| Compound | System | Method | Remark | Lower bound on the orders of magnitude by which uptake is faster on Cu(111) than on SiOCH at 250 °C | Upper bound on log10 of the uptake-rate ratio, Cu(111) to SiOCH, at 250 °C |
|---|---|---|---|---|---|
| bare Cu(111) versus methylated amorphous SiO2 (a model of SiOCH), with 2.8 Si-CH3 and 1.4 OH per nm² | initial uptake of SiH2I2 after the inhibitor butanethiol (100 Pa; a layer with a one-molecule gap in each cell wherever it stays), at 10 Pa precursor | transition-state theory on rev-vdW-DF2//r2SCAN+rVV10 (no better than guessing on published processes) | this method missed its lab check on sticking probabilities; first steps on ideal surfaces, not a film's selectivity; one patch of a glass that a learned potential made; the limits are for a further step that takes 1 s or no time; the slab may have a lower form; this approach missed its lab check on selectivity | -4.3 | 8.7 |